{"compound": "Cu₂C₂N₂SeS", "space_group": "Pm", "method": "TPSS", "remark": "doubtful: it includes the strain energy of another functional's geometry", "alloy formation enthalpy from the R3m parent compounds CuCNS and CuCNSe [meV atom⁻¹]": 1.884}